- BaCaPH (space group P63mc): PBEsol elastic constant C13 28.22 GPa, elastic constant C33 37.44 GPa, elastic constant C44 23.94 GPa, Poisson's ratio (Hill average) 0.292, longitudinal speed of sound in a polycrystal 4.215 km/s, transverse speed of sound in a polycrystal 2.283 km/s